First-principles data

According to r²SCAN, the Ru-C pair (Ru on Cu's site and interstitial C) in Cu (Fm-3m) (108-site supercell) (remark: not checked against measurements; only an order of magnitude, with no vibrational entropy) has a log10 of the equilibrium pairing constant (the pairs' concentration over the product of the lone atoms', all per host atom, in dilute solution at 100 °C) of 14.7 and a log10 of the equilibrium pairing constant (the pairs' concentration over the product of the lone atoms', all per host atom, in dilute solution at 400 °C) of 8.5.
According to RPBE on rescaled r2SCAN geometries, the substitutional-interstitial Ta-O pair (Ta on the Al site) in Al (aluminum) (Fm-3m, cubic) (supercell with 108 lattice sites) (remark: not checked against measurements; takes r2SCAN's k-mesh correction, which is too large for this functional; the interaction reaches far, so further shells and periodic images may matter; only an order of magnitude, with no vibrational entropy) has a log10 of the equilibrium pairing constant (the pairs' concentration over the product of the lone atoms', all per host atom, in dilute solution at 100 °C) of 2.6 and a log10 of the equilibrium pairing constant (the pairs' concentration over the product of the lone atoms', all per host atom, in dilute solution at 400 °C) of 1.9.